Calculated properties

We ran r2SCAN with HSE06 band edges on Ti5Si3 on Si(111), with segregated Y (remark: this method failed its lab check) and found that its Schottky barrier height for electrons is 0.29 eV and its Schottky barrier height for holes is 0.83 eV.
We ran HSE06 with r2SCAN's spin-orbit shift on a SnS₂/BiOI heterobilayer and found that its computed band gap E_g of the bottom layer is 2.015 eV and its computed band gap E_g of the top layer is 2.457 eV.
We ran r2SCAN+rVV10 on tetragonal AgGaSe₂(110) deposited on tetragonal AgInS₂(110), lattice match 3 and found that its work of separation per unit interface area is 0.52 J/m2, its d_min across the interface is 2.34 Å and its interface dipole is 0.04 eV.
When orthorhombic Ag₃Sn(001) deposited on orthorhombic PtSi(100) is calculated with r2SCAN+rVV10, the work of separation per unit area is 1.96 J/m2, the minimum atom–atom distance between film and substrate is 2.38 Å and the ΔΦ (film relative to the substrate) is -0.70 eV.
We ran r2SCAN with HSE06 band edges on a ZrVSi contact to 6H-SiC(0001̄) (remark: this method failed its lab check) and found that its Schottky barrier height for electrons is 1.81 eV and its Schottky barrier height for holes is 1.10 eV.
When cubic Ir(110) deposited on orthorhombic LaAsTe(001) is calculated with r2SCAN+rVV10, the minimum atom–atom distance between film and substrate is 2.48 Å and the interface dipole is 1.33 eV.
We ran r2SCAN+rVV10 on Fm-3m ThN(111) on P63/mmc MoTe2(0001) (remark: this method failed a lab check: work of separation) and found that its work of separation per unit area is 1.52 J/m2.
When tetragonal Sn(100) deposited on tetragonal AlInP₂(100) [zincblende (110)] is calculated with r2SCAN+rVV10 (remark: this method failed a lab check: work of separation), the work of separation per unit area is 0.81 J/m2.
We ran r2SCAN+rVV10 with HSE06 band edges on trigonal BaMg₂Sb₂(0001)/trigonal SiO₂(011̄1) and found that its valence band offset of the film with respect to the substrate is 4.64 eV and its conduction band offset of the film with respect to the substrate is -2.05 eV.
When Ni(111) on ZrO2(111) (baddeleyite structure) is calculated with r2SCAN+rVV10 with HSE06 band edges, the Schottky barrier height for electrons is 1.53 eV. In experiments on Ni on ZrO2, the Schottky barrier for electrons is 3.2 eV (ALD film on (100) Si, internal photoemission).
When amorphous Si0.8Zr0.2O2 on Ga2AsSb is calculated with dielectric-dependent PBE0 (remark: a learned potential made the glass; this method failed its lab check), the computed electronic band gap of the insulating layer is 8.981 eV.
We ran r2SCAN+rVV10 on monoclinic NbAs₂(001) deposited on cubic BaZrO₃(110) (remark: this method failed a lab check: work of separation) and found that its work of separation per unit area is 1.51 J/m2.
When a MgY contact to AlGaN₂(0001) is calculated with r2SCAN meta-GGA, the interfacial energy per unit area (γ_int) is -0.45 J/m2.
We ran r2SCAN+rVV10 on TiO₂(100) [P4₂/mnm] deposited on trigonal GeO₂(101̄1) and found that its minimum atom–atom distance between film and substrate is 1.77 Å.
When trigonal Te(101̄0) deposited on tetragonal SnO₂(101) is calculated with r2SCAN+rVV10, the work of separation per unit area is 0.48 J/m2, the minimum atom–atom distance between film and substrate is 2.14 Å and the interface dipole is -1.07 eV.
When Fm-3m VN(100) on Fm-3m GeTe(100) is calculated with r2SCAN+rVV10 with HSE06 band edges (remark: this method failed a lab check: a barrier's change between two metals on one substrate), the Schottky barrier height for electrons is 0.02 eV and the Schottky barrier height for holes is 0.26 eV.
We ran r2SCAN+rVV10 on rhombohedral MnTiO₃(101̄4) deposited on tetragonal Ba₂HfS₄(001) and found that its work of separation per unit area is 0.77 J/m2, its minimum atom–atom distance between film and substrate is 2.48 Å and its interface dipole is 1.19 eV.
We ran r2SCAN meta-GGA on an ErBi contact to SiGe(100) and found that its interfacial energy per unit area (γ_int) is 0.68 J/m2.
When cubic AlAs(110) deposited on tetragonal Ga₂AsP(100) [zincblende (110)], lattice match 3 is calculated with r2SCAN+rVV10, the work of separation per unit interface area is 1.10 J/m2, the d_min across the interface is 2.35 Å and the interface dipole is -0.12 eV.
When Si₀.₈Hf₀.₂O₁.₄₅N₀.₃₆ on GaN is calculated with r2SCAN meta-GGA (remark: a learned potential made the glass), the insulator density is 3.555 g/cm³ and the ε_∞ of the gate dielectric is 2.685.
We ran r2SCAN meta-GGA on amorphous SiO2/largely crystalline HfO2 with an oxide layer of Mo (remark: a learned potential made the glass) and found that its energy per cation relative to the crystalline oxide is -0.066 eV.
We ran r2SCAN+rVV10 with HSE06 band edges on the Al(111)/baddeleyite-structured HfO₂(1̄11) interface and found that its Schottky barrier height for electrons is 1.44 eV. In experiments on Al on HfO2, the Schottky barrier for electrons is 1.28 eV (film).
We ran r2SCAN+rVV10 on fcc Au(111) deposited on monoclinic BeP₂(110) (remark: this method failed a lab check: work of separation) and found that its work of separation per unit area is 1.49 J/m2.
We ran r2SCAN+rVV10 on tetragonal CuGaSe₂(110)/tetragonal ZnGeAs₂(110) (remark: not checked against measurements) and found that its valence band offset of the film with respect to the substrate is -0.07 eV and its conduction band offset of the film with respect to the substrate is -0.09 eV.